Simulation summary

Task: estimate the GGA-PBEsol result for HfSi₄TaTi₂ (#47) (+2% biaxial strain in the (001) plane).
Answer: a 3.709 Å, lattice parameter b 4.505 Å, unit cell dimension c 7.421 Å, density 7.600 g cm⁻³, mean nearest-neighbor separation 2.611 Å and shortest Hf nearest-neighbour distance 2.649 Å